Simulation summary

FeIr7 (Fm-3m)
functional: BEEF-vdW
remark: not the ground state; without LO-TO splitting
maximum zone-center phonon frequency (no LO-TO splitting): 200 cm⁻¹

Ag4BC (P4/mmm)
functional: HISS
remark: without LO-TO splitting
maximum zone-center phonon frequency (no LO-TO splitting): 305 cm⁻¹

MoZrCrRu (P4mm)
functional: HSE
remark: without LO-TO splitting
maximum zone-center phonon frequency (no LO-TO splitting): 321 cm⁻¹

YMoN3 (Ama2), -1.5% biaxial strain in the (010) plane
functional: r²SCAN
remark: without LO-TO splitting
maximum zone-center phonon frequency (no LO-TO splitting): 938 cm⁻¹

AlB2-type zirconium diboride, +4.5% shear strain between [11-20] and [1-100]
functional: MACE-MPA-0 (machine-learned potential)
remark: without LO-TO splitting
maximum zone-center phonon frequency (no LO-TO splitting): 772 cm⁻¹

CuZn2Al (Pmmn)
functional: GGA-PBEsol
remark: without LO-TO splitting
maximum zone-center phonon frequency (no LO-TO splitting): 275 cm⁻¹

ordered Ba0.75Sr0.25 (P-6m2)
functional: SevenNet-0 (machine-learned potential)
remark: without LO-TO splitting
maximum zone-center phonon frequency (no LO-TO splitting): 71 cm⁻¹

TiRu5 (Cmmm)
functional: HSE
remark: without LO-TO splitting
maximum zone-center phonon frequency (no LO-TO splitting): 257 cm⁻¹

ordered Hg0.75Zn0.25Se (R3m), +2% biaxial strain in the (11-20) plane
functional: GGA-PBEsol
remark: without LO-TO splitting
maximum zone-center phonon frequency (no LO-TO splitting): 204 cm⁻¹

K3MgCdBiO6 (C2), on the lattice of K3MgCoBiO6
functional: PET-OMat-S (machine-learned potential)
remark: without LO-TO splitting
maximum zone-center phonon frequency (no LO-TO splitting): 529 cm⁻¹

Hf5Ga2C3 (R-3m), at 12 GPa
functional: PET-OMAD-S (machine-learned potential)
remark: without LO-TO splitting
maximum zone-center phonon frequency (no LO-TO splitting): 667 cm⁻¹

SnPtS2Se2 (C2/m)
functional: PET-MAD-S 1.6+D3(BJ) (machine-learned potential)
remark: without LO-TO splitting
maximum zone-center phonon frequency (no LO-TO splitting): 322 cm⁻¹

Mn3Ga2Al (Cmmm), +3% shear strain between [010] and [001]
functional: PET-OMat-S (machine-learned potential)
remark: without LO-TO splitting
maximum zone-center phonon frequency (no LO-TO splitting): 321 cm⁻¹

CsIrSe2 (P63/mmc)
functional: optB88-vdW
remark: without LO-TO splitting
maximum zone-center phonon frequency (no LO-TO splitting): 206 cm⁻¹

Cd3Zn2STe4 (Cm), -2.4% biaxial strain in the (010) plane
functional: Stillinger-Weber (force field)
remark: without LO-TO splitting
maximum zone-center phonon frequency (no LO-TO splitting): 410 cm⁻¹

WTi2Al (P42/mmc)
functional: GGA-PBEsol
remark: without LO-TO splitting
maximum zone-center phonon frequency (no LO-TO splitting): 324 cm⁻¹